Calculations on LiAgCl2 (space group R-3m) with SevenNet-0 (machine-learned potential) yield a formation energy of -1.14 eV/atom.